{"formula": "LiCs2SbI6", "sg": "Fm-3m, cubic", "case": "at 3 GPa", "xc": "DFT-HSE06", "calculated smallest direct gap [eV]": 2.790}
{"formula": "Fe2BiLaO6", "sg": "R32, rhombohedral", "case": "-1.6% biaxial strain in the (0001) plane", "xc": "DFT-PBEsol", "remark": "doubtful", "energy relative to the unstrained cell [meV/atom]": 5.401}
{"formula": "Al2NP", "sg": "P-4m2, tetragonal", "xc": "PET-OMAD-S (machine-learned potential)", "bulk modulus [GPa]": 123}
{"formula": "NiPd", "sg": "P-6m2, hexagonal", "case": "+1.5% biaxial strain in the (10-10) plane", "xc": "AM05", "volume [Å³ per atom]": 13}
{"formula": "ordered Cd0.5Zn0.5Se0.5Te0.5", "sg": "P3m1, trigonal", "case": "+0.75% biaxial strain in the (11-20) plane", "xc": "PET-OMAD-S (machine-learned potential)", "volume [Å³ per atom]": 28}
{"formula": "Co8MoNb3", "sg": "P-4m2, tetragonal", "case": "at 3 GPa", "xc": "DFT-r2SCAN", "density of states within about 0.4 eV of the Fermi level [states/eV per atom]": 1.020, "spin polarisation near the Fermi level [%]": -10.48, "largest spin moment on one atom [μB]": 1.694}
{"formula": "Fe2Mn3O5", "sg": "R-3m, rhombohedral", "xc": "PBE+U", "density of states within about 0.2 eV of the Fermi level [states/eV per atom]": 0.368, "spin polarisation near the Fermi level [%]": -98.61, "largest spin moment on one atom [μB]": 4.601}
{"formula": "Mg2Ba2Li2O5", "sg": "P-3m1, trigonal", "xc": "DFT-PBE", "lattice constant a [Å]": 3.465, "lattice constant c [Å]": 14.29, "density [g/cm³]": 4.664, "mean distance to the nearest neighbour [Å]": 2.280}
{"formula": "VMo3C2", "sg": "Pc", "case": "+2% biaxial strain in the (001) plane, other dimensions held", "xc": "DFT-PBEsol", "mean distance to the nearest neighbour [Å]": 2.069, "shortest distance from Mo to its first shell of neighbours [Å]": 2.087, "longest distance from Mo to its first shell of neighbours [Å]": 2.150}
{"formula": "Nb2CSi", "sg": "Pmmn, orthorhombic", "case": "at 3 GPa", "xc": "DFT-PBE", "volume [Å³ per atom]": 14}
{"formula": "ordered GeS0.5Se0.5", "sg": "R-3m, rhombohedral", "xc": "optB88-vdW", "lowest optical phonon at the zone centre (negative if imaginary) [cm⁻¹]": -120.0}
{"formula": "ordered Al0.75Ga0.25As", "sg": "P-43m, cubic", "case": "-0.75% biaxial strain in the (111) plane", "xc": "MACE-MPA-0 (machine-learned potential)", "energy relative to the unstrained cell [meV/atom]": 1.339, "mean in-plane stress, positive in tension [GPa]": -1.228}
{"formula": "Sc2AgS4", "sg": "I4/mmm, tetragonal", "xc": "PET-OMat-S (machine-learned potential)", "formation energy [eV per atom]": -0.7}
{"formula": "FeI2", "case": "two-dimensional (2D) nanosheet, +2% uniaxial strain along a shortest lattice vector", "xc": "DFT-PBEsol", "net magnetic moment [μB per atom]": 1.3}
{"formula": "B4N3Sb", "sg": "C2/m, monoclinic", "xc": "r2SCAN+SOC", "remark": "doubtful: it includes the strain energy of another functional's geometry", "formation energy [eV per atom]": -0.7}
{"formula": "wurtzite InSb", "case": "+2.4% uniaxial strain along [1-100], other dimensions held", "xc": "DFT-PBE", "energy relative to the unstrained cell [meV/atom]": 3.944, "uniaxial stress, positive in tension [GPa]": 1.459}